DFT results

With LDA, we obtain for monoclinic Ga<sub>3</sub>B<sub>15</sub>P<sub>16</sub>O<sub>2</sub> [Cm, no. 8] (near configuration) (remark: doubtful: it includes the strain energy of another functional's geometry) a pair interaction energy (negative = attractive) of -1.466 eV.

Calculations on the (001) surface of NiVO4 [C2/m] (6.0 Å film) with HSE06 yield an electron affinity of 6.75 eV.

Calculations on the (100) surface of tetragonal Hf<sub>2</sub>CN [P4/nmm, no. 129] (slab thickness = 4.8 Å) with PBEsol yield a surface formation energy of 3.66 J m-2.

Calculations on the neutral point defect W<sub>V</sub> in cubic V<sub>6</sub>WGe [Pm-3, no. 200] (32-atom simulation cell) with r²SCAN+SOC yield a DOS near E<sub>F</sub> (about ±0.4 eV) of 0.835 states/eV per atom.

Calculations on monoclinic CuAg<sub>3</sub>Zn<sub>2</sub>Ge<sub>2</sub>Se<sub>8</sub> [C2, no. 5] with HSE06 yield a calculated band-gap energy of 0.77 eV.

With r²SCAN-L, we obtain for 2H-TaS<sub>2</sub> a DOS near E<sub>F</sub> (about ±0.4 eV) of 0.633 states/eV per atom.

With r²SCAN+D3(BJ)-ATM, we obtain for Hg substituting for Ga (site 1 of 3) in Ga5AlN6 [Pmm2] (1 in 20) a ΔE<sub>sub</sub> of 5.55 eV.

With vdW-DF-C09, we obtain for the point defect Ir<sub>Pt</sub> in orthorhombic PtSi<sub>2</sub> [Pnnm, no. 58] (1/8 substitution) (remark: doubtful: it includes the strain energy of another functional's geometry) a ΔE<sub>sub</sub> of 0.04 eV.

With r²SCAN, we obtain for an arsenic substitutional on nickel in BaNiO3 [P6_3mc] (substituted fraction x = 1/6) (remark: doubtful: it includes the strain energy of another functional's geometry) a ΔE<sub>sub</sub> of -1.29 eV.

Calculations on the neutral point defect Se<sub>Cu</sub> in cubic Ba<sub>4</sub>Cu<sub>3</sub>O<sub>6</sub>Se [Im-3m, no. 229] (28-atom simulation cell) with AM05 yield a DOS near E<sub>F</sub> (about ±0.4 eV) of 0.185 states/eV per atom.

With r²SCAN, we obtain for the point defect F<sub>O</sub> (next to 1 Cr, 2 Ni and 1 Zn) in orthorhombic ZnCrNiO<sub>4</sub> [Imma, no. 74] (1/16 substitution) a ΔE<sub>sub</sub> of -1.32 eV.

With vdW-DF3-opt2, we obtain for VRh2Pt [Ama2] a DOS near E<sub>F</sub> (about ±0.4 eV) of 0.844 states/eV per atom.

With rVV10, we obtain for the point defect S<sub>F</sub> (next to 1 As) in monoclinic CuAsF<sub>5</sub> [C2/c, no. 15] (1/20 substitution) (remark: not the ground state) a total magnetic moment per cell of 3 Bohr magnetons and a highest spin magnetic moment among all atomic sites of 0.711 Bohr magnetons.

With r²SCAN+rVV10, we obtain for a free-standing 2D crystal of hexagonal SnZnS<sub>2</sub> [P6<sub>3</sub>mc, no. 186] (3L) a cleavage energy E<sub>cl</sub> of 1.06 J m-2.

With HISS+SOC, we obtain for the (001) surface of Sr2VN3 [C2/c] (12.2 Å film) an ionisation energy of 4.71 eV.

With HSE06, we obtain for orthorhombic Cd<sub>5</sub>S<sub>2</sub>Te<sub>3</sub> [Imm2, no. 44] a cell volume per atom of 31.0 A^3/atom.

With optB88-vdW, we obtain for the neutral point defect Ru<sub>Y</sub> in tetragonal Y<sub>2</sub>RuNi<sub>3</sub>Ga<sub>4</sub> [P-4m2, no. 115] (30-atom simulation cell) a DOS near E<sub>F</sub> (about ±0.4 eV) of 0.581 states/eV per atom.

With HSE06, we obtain for the (110) surface of tetragonal Mn<sub>3</sub>Co<sub>5</sub>Ni<sub>2</sub> [P4/mmm, no. 123] (slab thickness = 3.4 Å) (remark: not the ground state; doubtful) a workfunction of 4.03 eV.

With HSE06, we obtain for the (11-20) surface of rhombohedral WCo [R-3m, no. 166] (slab thickness = 8.0 Å) a workfunction of 4.14 eV.

Calculations on orthorhombic MnAl<sub>3</sub> [Fmmm, no. 69] with PBEsol yield a magnetic moment of 0.44 μ_B/atom.

Calculations on the neutral point defect Va<sub>Fe</sub> (8-fold site) in tetragonal Fe<sub>8</sub>Ga [I4/mmm, no. 139] (Ga-rich case, periodic cell with 27 atoms) with r²SCAN+rVV10 (remark: doubtful: it includes the strain energy of another functional's geometry) yield a formation energy E<sub>f</sub> of 2.15 eV.

Calculations on the point defect Pd<sub>Ni</sub> in monoclinic Ti<sub>3</sub>Ni<sub>4</sub>Ge<sub>2</sub>Si<sub>2</sub> [C2/m, no. 12] (1/12 substitution) with HSE06 yield a ΔE<sub>sub</sub> of 0.13 eV.

Calculations on monoclinic LiCd<sub>2</sub>GaSeS<sub>3</sub> [Cm, no. 8] with r²SCAN-L yield a LiCd<sub>2</sub>GaS<sub>4</sub>–LiCd<sub>2</sub>GaSe<sub>4</sub> mixing energy (I-42m endmembers as reference) of 3.855 meV per atom.

With PBEsol, we obtain for rhombohedral Al<sub>5</sub>P<sub>2</sub>AsSb<sub>2</sub> [R3m, no. 160] a calculated direct band gap of 0.407 eV.